Computed values

tetragonal Sr2Pt3InGa4 (P-4m2) by r2SCAN → width of hyperbolic range 0.00 eV, mean interband ε2 from 800 to 2500 nm 33
rhombohedral Ti2MnFe3 (R-3m) by r2SCAN → width of hyperbolic range 0.00 eV, mean interband ε2 from 800 to 2500 nm 43
BaCu2Zn (R3m) by r2SCAN → width of hyperbolic range 0.00 eV, mean interband ε2 from 800 to 2500 nm 29
tetragonal La2NiPt4Ga3 (P-4m2) by r2SCAN → width of hyperbolic range 0.00 eV, mean interband ε2 from 800 to 2500 nm 46